hybrid DFT (HSE06) predicts that the (11-20) surface of CdZnSeTe (R3m) (4.3 Å film) has an electron affinity of 3.1 eV.
DFT (PBE) gives a (0001)-oriented 4H-Au surface (P63/mmc) (4.8 Å thick film) (remark: doubtful) a density of states within about 0.2 eV of the Fermi level of 0.295 states/eV per atom.
DFT (LDA) predicts that a (100)-oriented ordered Ta0.5Nb0.5Se4 surface (P422) (18.0 Å thick film) has a calculated band gap of 0.0 eV.
MACE-MPA-0 (machine-learned potential) gives PdNiGe2 (P21/m) a shear modulus (Hill average) of 42.31 GPa and a Young's modulus (Hill average) of 113.0 GPa.
GW (G0W0 from PBE) gives zinc-blende BeSe a calculated band gap of 3.6 eV. Measurements on it find a band gap of 4.2 eV.
DFT (PBEsol) predicts that the (0001) surface of lithium gold phosphide Li2AuP (P63/mmc) (3.9 Å thick film) has a density of states within about 0.2 eV of the Fermi level of 0.053 states/eV per atom.
DFT (r2SCAN) predicts that a neutral missing P atom (VP) (next to 1 Al and 3 Ga) in Al2InGa3N3P3 (P31m) (36-atom supercell) has a mean outward shift of the defect site's first shell of neighbours of -0.090 Å and a largest shift of a host atom of 0.393 Å.
DFT (PBE) gives PtCu2 (Immm) an energy of formation of -0.1 eV/atom.
DFT (LDA) predicts that the (100) surface of tantalum arsenide TaAs (I41md) (6.8 Å thick film) has a calculated band gap of 0.0 eV.
DFT (LDA) predicts that the (001) surface of rutile CrO2 (P42/mnm) (7.2 Å film) has a work function of 6.2 eV.
DFT (PBE) gives a neutral missing I atom (VI) in Ag3IBr2 (P-3m1) (24-atom supercell) a calculated widest gap near the Fermi level of 0.594 eV and a calculated gap between filled and empty levels of 0.000 eV.
DFT (PBE) predicts that a (100)-oriented Zn5S2Se2Te surface (I-4m2) (8.1 Å thick film) has a surface energy of 0.3 J/m2.
r2SCAN+D3(BJ) predicts that a sheet of WSSe (Cm) (1 layer) has an electron affinity of 3.7 eV.
DFT (PBEsol) predicts that a (100)-oriented monoclinic CoGe surface (C2/m) (5.8 Å thick film) has a work function of 4.2 eV.
MACE-MPA-0 (machine-learned potential) gives the titanium iron antimonide TiFeSb (F-43m) an energy of formation of -0.4 eV/atom.
PET-OMAD-S+D3(BJ) (machine-learned potential) gives BeBrCl (Ima2) an energy of mixing from BeBr2 and BeCl2 in the Ibam structure of 1.902 meV/atom.
PBE+D3(BJ) predicts that a neutral missing Te atom (VTe) (next to 3 Sb) in Hg2Sb2Te5 (P-3m1) (36-atom supercell, referenced to the pure elements) has a defect formation energy of 1.3 eV.
DFT (PBE) gives Cu substituting for Zn in cubic perovskite KZnF3 (Pm-3m) (1 in 8) a substitution energy of 2.6 eV.
DFT (r2SCAN) gives HfTiO4 (Pmn21) a calculated widest gap near the Fermi level of 3.911 eV and a calculated gap between filled and empty levels of 3.911 eV. When HfTiO4 (orthorhombic, Pbcn) is measured, the optical gap is 3.42 eV (film, as deposited, indirect allowed transition, XPS Hf:Ti 0.48:0.52, optical absorption).
r2SCAN+D4 predicts that a two-dimensional crystal of ordered In0.5Ga0.5Se (Pmn21) (2 monolayers) has an ionization energy of 5.8 eV.
DFT (PBEsol) gives the (010) surface of MgCd3O4 (Amm2) (4.3 Å film) a mean distance to the nearest neighbour of 2.052 Å, a distance between the film's outermost nuclei of 3.156 Å and a shortest distance between two atoms of 1.931 Å.
DFT (PBEsol) gives a (10-10) film of MnNbAs2 (about 9 Å thick, with P for the outermost As) a net moment of 0.8 μB/atom.
DFT (PBE) gives Cu incorporated on the Co sublattice (CuCo) in Fe2CoPd intermetallic (P4/mmm) (25% Cu doping) a density of states within about 0.4 eV of the Fermi level of 0.808 states/eV per atom, a spin polarisation near the Fermi level of -59.42 %, a net spin moment of the cell of 28.94 μB and a largest spin moment on one atom of 2.844 μB.
DFT (r2SCAN) gives a neutral missing O atom (VO) (site 4 of 4) in Ta3NbN4O4 (Cm) (36-atom supercell, referenced to the pure elements) a defect formation energy of 6.1 eV.